First-principles data

formula  symmetry  case  theory  surface energy [J/m^2]
MgCd4O5 (1 0 0) surface  #82  slab thickness = 7.8 Å  GGA-PBEsol  1.50
WPt12 (0 0 1) surface  #204  slab thickness = 7.4 Å  GGA-PBEsol  2.06